Computed values

| Formula | Symmetry | System | Theory | Remark | Result |
|---|---|---|---|---|---|
| Sr2CuSi | R3m | K substituting for Sr (site 2 of 2), 1 in 26 | HISS | - | DOS within ~0.4 eV of EF 0.491 states/eV per atom |
| MoZn3 | Pm-3m | neutral Mo-on-Zn antisite, 32-atom cell, Zn-rich | DFT-r2SCAN | - | formation enthalpy 1.9 eV |
| Cd3Zn2S3Te2 | I-4m2 | (100) surface, 8.4 Å film | DFT-HSE06 | - | E_vac − E_CBM 3.8 eV |
| Fe₅Co₃Pd₂ | P4/mmm, No. 123 | (110) surface, 7.7 Å thick | DFT-HSE06 | - | net magnetic moment μ 2.2 μB/atom |
| NbRhAu | I4mm, No. 107 | - | DFT-r2SCAN | - | DOS within ~0.2 eV of EF 0.577 states/eV per atom; average electron speed at the Fermi level 3.863 10⁵ m/s |
| K₄AgCl₅ | I4, No. 79 | (110) surface, 13.5 Å thick | DFT-PBEsol | - | E_vac − E_CBM 1.7 eV |
| Pd₄AuSn | C2/m, No. 12 | - | PET-OMAD-S (machine-learned potential) | - | bulk modulus B0 171 GPa |
| Pu₂Pd₂In | P4/mbm, No. 127 | (100) surface, 3.7 Å thick | DFT-HSE06 | not the ground state; doubtful: it includes the strain energy of another functional's geometry | surface energy σ 1.1 J/m^2 |
| MgCdSn₂O₆ | R3, No. 146 | - | DFT-PBEsol | - | bulk modulus B0 145 GPa |
| ScRhPtIn | - | (100) film, about 11 Å thick, with Sn for the outermost In | DFT-r2SCAN | - | calculated bandgap energy 0.0 eV |
| CaY₂Te₃ | - | slab model of the (010) surface, slab thickness of about 9 Å | DFT-r2SCAN | - | work function 2.7 eV |
| SnSb₄Se₇ | P2₁/m, No. 11 | substitutional In impurity at the Sn site, substituted fraction x = 1/4 | r²SCAN+rVV10 | - | a 11.64 Å; b-axis lattice constant 4.011 Å; cell length c 14.72 Å; average distance from the dopant site to its 3 nearest neighbors 2.828 Å; atomic volume change ΔΩ/Ω0 -0.543 % |